DFT results

(11-20)-oriented CdAlSbSe surface (R3m), film 10.8 angstroms in thickness by DFT (PBEsol) → IP 5.18 eV
NiSe, (110) film, about 9 Å thick by DFT (PBEsol) → vacuum work function 4.76 eV
(100)-oriented FrLiMgTe2 surface (I-4m2), film 11.5 angstroms in thickness by HSE06 hybrid DFT → specific surface energy 0.41 J m-2
Pd13Si2 (P-1), As substituting for Si, 1 in 4 by r2SCAN meta-GGA → electronic DOS in a window of about ±0.4 eV centered on the Fermi energy 0.779 states/eV per atom
Ga4Al2N3P3 (R3), neutral N-on-P antisite (site 3 of 3), 24-atom cell by LAK → calculated energy gap between occupied and unoccupied states 0.000 eV
HfZrNbN2 (R3m) by r2SCAN meta-GGA → electronic DOS in a window of about ±0.4 eV centered on the Fermi energy 0.342 states/eV per atom
LaY2ScIn4 (R-3m) by HSE06 hybrid DFT (remark: doubtful: it includes the strain energy of another functional's geometry) → formation enthalpy -0.54 eV per atom
Cs2PoAt6 (Fm-3m), Al substituting for Po, 1 in 4 by SCAN+rVV10 (remark: doubtful: it includes the strain energy of another functional's geometry) → substitutional energy -0.50 eV